First-principles data

RhCu3H (No. 160)
functional: DFT (r2SCAN)
density ρ: 9.55 g/cm3
energy above the convex hull of competing phases: 16 meV per atom
E_coh per atom: 3.89 eV/atom
DOS at the Fermi level: 0.28 per eV per atom

Sc4Ge2AsSe (No. 166), nonmagnetic calculation
functional: DFT (r2SCAN)
density ρ: 4.78 g/cm3
E_coh per atom: 4.92 eV/atom
DOS at the Fermi level: 0.423 per eV per atom

monoclinic Gd2O3 (C2/m)
functional: DFT (r2SCAN)
density ρ: 8.32 g/cm3
energy above the convex hull of competing phases: 21 meV per atom
E_coh per atom: 7.01 eV/atom
measured: density 8.298 g/cm³ (monoclinic)

FeAu2Al2 (No. 139)
functional: DFT (r2SCAN)
density ρ: 11.50 g/cm3
energy above the convex hull of competing phases: 44 meV per atom
E_coh per atom: 4.03 eV/atom
DOS at the Fermi level: 0.24 per eV per atom

Cu2Mo4O13 (P-1)
functional: DFT (r2SCAN)
density ρ: 4.32 g/cm3
energy above the convex hull of competing phases: 37 meV per atom
E_coh per atom: 5.34 eV/atom

RbTi2O4 (No. 2)
functional: DFT (r2SCAN)
density ρ: 4.15 g/cm3
energy above the convex hull of competing phases: 20 meV per atom
E_coh per atom: 6.06 eV/atom

As4S6 (Fd-3m)
functional: r2SCAN+rVV10
density ρ: 2.56 g/cm3
energy above the convex hull of competing phases: 102 meV per atom
E_coh per atom: 3.14 eV/atom
measured: As4S6 (auripigment (orpiment), P21/c): density 3.49 g/cm³; As4S6 (phase not stated): cohesive energy 3.32 eV per atom (heats of formation)

Ti2Ir2Au2Al (I4/mmm)
functional: DFT (r2SCAN)
density ρ: 13.85 g/cm3
energy above the convex hull of competing phases: 55 meV per atom
E_coh per atom: 5.64 eV/atom
DOS at the Fermi level: 0.44 per eV per atom

Y5Ge3 (P63/mcm)
functional: r2SCAN+rVV10
density ρ: 5.52 g/cm3
energy above the convex hull of competing phases: -45 meV per atom
E_coh per atom: 5.19 eV/atom
DOS at the Fermi level: 0.49 per eV per atom
measured: density 5.4 g/cm³ (hexagonal)

Ba3NiNb2O9 (P63/mmc)
functional: DFT-PBEsol
density ρ: 6.47 g/cm3
measured: Ba3NiNb2O9 (1:2 ordered hexagonal perovskite, P-3m1): density 6.554 g/cm³ (theoretical density from lattice parameters)

Ni4C (No. 51)
functional: DFT (r2SCAN)
density ρ: 8.12 g/cm3
energy above the convex hull of competing phases: 210 meV per atom
E_coh per atom: 5.02 eV/atom
DOS at the Fermi level: 0.77 per eV per atom

BaPa2O6 (No. 162)
functional: DFT (r2SCAN)
density ρ: 6.89 g/cm3
energy above the convex hull of competing phases: 91 meV per atom
E_coh per atom: 7.24 eV/atom

CsGd3Cu2O6 (No. 166)
functional: r2SCAN+U+rVV10
density ρ: 6.79 g/cm3
energy above the convex hull of competing phases: 61 meV per atom

Zn2GeSiN4 (I-4)
functional: DFT (r2SCAN)
density ρ: 5.53 g/cm3
energy above the convex hull of competing phases: 10 meV per atom
E_coh per atom: 4.45 eV/atom

Er2SiO5 (No. 15)
functional: DFT (r2SCAN)
density ρ: 7.54 g/cm3
energy above the convex hull of competing phases: 51 meV per atom
measured: density 6.8 g/cm³

Mg3In4Al3SnSbN12 (No. 1)
functional: DFT (r2SCAN)
density ρ: 5.31 g/cm3
energy above the convex hull of competing phases: 33 meV per atom
E_coh per atom: 4.33 eV/atom